Simulation summary

crystal & case & theory & quadrupole coupling eQVzz/h of ²⁷Al [MHz] & net spin on the atom (in its Voronoi cell) [electrons] \\
\hline
AlN & Hf–Ti defect pair (HfAl–TiAl), charge 0, spin 1, about C1 symmetry, nucleus: Al with 4 N at 1.85 to 1.90 Å, 3.15 Å from the atom with the most spin & DD-PBE0 on HSE06 geometries & 2.68 & 0.010 \\